Simulation summary

According to optPBE-vdW, tetragonal Sc2IrCo (I4_1/amd) (remark: doubtful: it includes the strain energy of another functional's geometry) has a configurational energy relative to the ordered P4/mmm structure containing 67% unlike pairs of 2.231 meV per atom.